Calculations on substitutional titanium on the aluminum site in wurtzite aluminum nitride (charge state +1) with DFT (r2SCAN) (remark: such values missed their lab check, which had only other elements) yield an initial-state Al 2p BE shift vs. the perfect crystal (avg. of 10 atoms, 3.1 Å from defect center) of 0.58 eV.